Calculated properties

cubic Al3InAs4 (P-43m, #215), zinc atom occupying an indium lattice site (Zn_In), alloy with an ordered atomic arrangement | hybrid DFT (HSE06) | distance from the Zn atom to its nearest neighbour, As (charge -1): 2.47 Å | displacement of the Zn atom from the lattice site (charge -1): 0.00 Å